Calculated properties

crystal	space group	system	theory	density of states within about 0.2 eV of the Fermi energy [states/eV per atom]
CuAl2-type In2Cu	-	-	r²SCAN	0.371
monoclinic TiSn2Se4S2	C2/m, #12	-	rVV10	0.259
Ga4NP2Sb	P3m1	+2% uniaxial strain along [1-100], other dimensions held	r²SCAN+rVV10	0.091
orthorhombic Cu3Mo	Pmmn, #59	-	HSE06	0.509